Within optPBE-vdW, the NiCo₂Se₄ (010) surface (space group C2/m) (8.9 Å thick film) (remark: doubtful: it includes the strain energy of another functional's geometry) is found to have a surface energy per unit area of 0.75 J m⁻².